At the r²SCAN+rVV10 level, K<sub>3</sub>Sb<sub>2</sub> (C2/c) shows a formation energy of -0.54 eV per atom.